First-principles data

1. CrPt5, (010) film, about 12 Å thick: mBEEF calculated band gap 0.0 eV
2. CsAuTeSe₂ (C2/c), neutral V_Te, pure-element reservoirs, 30-atom supercell: HSE06 (remark: doubtful: it includes the strain energy of another functional's geometry) formation energy 0.4 eV
3. Sc₃MoN₄ (P2/c), (010)-oriented surface, d_slab = 12.4 Å: HSE12 calculated band gap 0.5 eV
4. CsGeTaS₅ (P1̄), (100)-oriented surface, d_slab = 13.2 Å: SG4 calculated smallest direct gap 1.445 eV